layered hexagonal (held flat) ZnS with Cd on 16.7% of the cation sites, stress-free, one quasi-random Zn40Cd8S48 cell / r2SCAN+rVV10 / average Bader charge of Zn 1.00 e / average Bader charge of Cd 0.98 e / average Bader charge of S -1.00 e